DFT results

Compound	System	Method	Remark	Smallest bond length d(Cu–Cu) [Å]	Maximum Cu–Cu bond length [Å]	Surface–adsorbate Cu–Sb bond length [Å]
bare Cu(111)	surface Cu atom (bonded to 9 Cu, and to Sb of the adsorbate; level with the adsorbate-free surface's top heavy atom) beside intact adsorbed SbCl3, coverage 1.14 per nm²	r²SCAN+rVV10	at best metastable, as a reacted form is lower	2.47	2.58	2.54